DFT results

When interstitial H at the (-111) twin boundary in monoclinic HfO2 (charge -1, one solute atom per 1.32 nm²) is calculated with HSE06 hybrid DFT (remark: not checked against measurements; no finite-size charge correction; the two grains differ in potential), the E<sub>seg</sub> at the most stable site, relative to a bulk HfO<sub>2</sub> interstitial site (negative = bound) is -1.64 eV.